DFT results

amorphous Al2O3 film on amorphous In3GaZn2O8, O vacancy (charge +2; 2.8 Å into the amorphous In3GaZn2O8 from the interface; nearest its centre are Zn at 2.2 Å, O at 2.3 Å and Ga at 2.5 Å) in a stack by PBEsol on HSE06 geometries (remark: atoms' shifts narrowly missed their lab check; one small model of the interface; includes a wider rearrangement of the stack; atoms move off their sites) => defect-induced chemical shift of the indium 3d binding energy (initial state, one atom, lower-valued of 2 environments at 3.7 Å from the defect centre) 0.15 eV, initial-state In 3d BE shift due to the defect for the atom with the higher of 2 distinct values 3.7 Å from its center 0.31 eV, defect-induced chemical shift of the oxygen 1s binding energy (initial state, one atom, lower-valued of 2 environments at 3.7 Å from the defect centre) -0.06 eV, initial-state O 1s BE shift due to the defect for the atom with the higher of 2 distinct values 3.7 Å from its center 0.59 eV
amorphous HfO2 film on amorphous In2O3, O vacancy with added 2 H (charge +4; 0.3 Å into the amorphous In2O3 from the interface; nearest its centre are O at 1.7 Å, Hf at 1.9 Å and O at 2.0 Å) in a stack by PBEsol on HSE06 geometries (remark: atoms' shifts narrowly missed their lab check; one small model of the interface; includes a wider rearrangement of the stack; atoms move off their sites; the passivant doesn't stay bonded at the defect) => initial-state In 3d XPS shift produced by the defect at a single atomic site 3.6 Å from its center 0.60 eV, initial-state O 1s XPS shift produced by the defect at a single atomic site 4.1 Å from its center 0.50 eV, initial-state Hf 4f XPS shift produced by the defect at a single atomic site 5.0 Å from its center 0.21 eV, initial-state Hf 4f XPS shift produced by the defect at a single atomic site 5.1 Å from its center 0.20 eV, initial-state In 3d XPS shift produced by the defect at a single atomic site 5.2 Å from its center 0.34 eV, initial-state O 1s XPS shift produced by the defect at a single atomic site 5.6 Å from its center 0.06 eV
amorphous HfO2 on amorphous InGaZnO4, O vacancy (charge 0; 5.2 Å into the amorphous InGaZnO4 from the interface; nearest its centre are In at 1.6 Å, Ga at 1.7 Å and In at 2.6 Å) in a stack by PBEsol on HSE06 geometries (remark: atoms' shifts narrowly missed their lab check; one small model of the interface) => initial-state In 3d XPS shift produced by the defect at a single atomic site 1.6 Å from its center 0.26 eV, initial-state Ga 2p XPS shift produced by the defect at a single atomic site 1.7 Å from its center 0.27 eV, initial-state In 3d XPS shift produced by the defect at a single atomic site 2.6 Å from its center 0.31 eV, initial-state contribution to the defect-induced O 1s binding-energy shift ΔE_B, averaged over 2 atoms at a distance of 2.6 Å from the defect center 0.07 eV, initial-state Zn 2p XPS shift produced by the defect at a single atomic site 2.6 Å from its center 0.36 eV, initial-state O 1s XPS shift produced by the defect at a single atomic site 2.7 Å from its center 0.44 eV
amorphous SiO2 on amorphous InGaZnO4 (model 2), W on Ga's site with added H (charge +4; 5.9 Å into the amorphous InGaZnO4 from the interface; nearest its centre are O at 1.6 Å, O at 1.8 Å and H at 2.1 Å) in a stack by PBEsol on HSE06 geometries (remark: atoms' shifts narrowly missed their lab check; one small model of the interface; includes a wider rearrangement of the stack) => initial-state In 3d XPS shift produced by the defect at a single atomic site 2.9 Å from its center 0.48 eV, initial-state O 1s XPS shift produced by the defect at a single atomic site 3.2 Å from its center 0.42 eV, initial-state O 1s XPS shift produced by the defect at a single atomic site 3.4 Å from its center 0.60 eV, initial-state O 1s XPS shift produced by the defect at a single atomic site 3.5 Å from its center -0.56 eV, initial-state O 1s XPS shift produced by the defect at a single atomic site 3.8 Å from its center 0.50 eV, initial-state In 3d XPS shift produced by the defect at a single atomic site 3.9 Å from its center 0.31 eV